First-principles data

CsCl-type GdCd (Pm-3m)
functional: r²SCAN
remark: metallic, and in good metals electrons carry most of the heat
average sound velocity v_m: 1.88 km/s
fastest elastic wave speed in any crystal direction: 3.66 km/s
minimum acoustic velocity v_min over all propagation directions: 1.19 km/s
Z_ac (polycrystalline): 27.7 MRayl
Cahill's glass limit of the phonon thermal conductivity at 300 K: 0.41 W/m-K

Cs12Pb11ZnBr24Cl12 (P1)
functional: r²SCAN
average sound velocity v_m: 1.36 km/s
fastest elastic wave speed in any crystal direction: 2.72 km/s
minimum acoustic velocity v_min over all propagation directions: 0.88 km/s
Z_ac (polycrystalline): 11.0 MRayl
Cahill's glass limit of the phonon thermal conductivity at 300 K: 0.24 W/m-K

Sc5Sb2Se (Pnma)
functional: r2SCAN+rVV10
remark: metallic, and in good metals electrons carry most of the heat
average sound velocity v_m: 3.25 km/s
fastest elastic wave speed in any crystal direction: 5.60 km/s
minimum acoustic velocity v_min over all propagation directions: 2.37 km/s
Z_ac (polycrystalline): 27.6 MRayl
Cahill's glass limit of the phonon thermal conductivity at 300 K: 0.73 W/m-K

Mo2O3 (R-3c)
functional: r2SCAN+U
average sound velocity v_m: 3.24 km/s
fastest elastic wave speed in any crystal direction: 7.36 km/s
minimum acoustic velocity v_min over all propagation directions: 2.18 km/s
Z_ac (polycrystalline): 42.7 MRayl
Cahill's glass limit of the phonon thermal conductivity at 300 K: 1.10 W/m-K

BiScO3 (R3c)
functional: r2SCAN+rVV10
average sound velocity v_m: 2.73 km/s
fastest elastic wave speed in any crystal direction: 5.37 km/s
minimum acoustic velocity v_min over all propagation directions: 1.91 km/s
Z_ac (polycrystalline): 34.9 MRayl
Cahill's glass limit of the phonon thermal conductivity at 300 K: 0.86 W/m-K

Ca5Rh14B10 (Fmmm)
functional: r²SCAN
remark: metallic, and in good metals electrons carry most of the heat
average sound velocity v_m: 4.06 km/s
fastest elastic wave speed in any crystal direction: 7.19 km/s
minimum acoustic velocity v_min over all propagation directions: 3.49 km/s
Z_ac (polycrystalline): 49.7 MRayl
Cahill's glass limit of the phonon thermal conductivity at 300 K: 1.15 W/m-K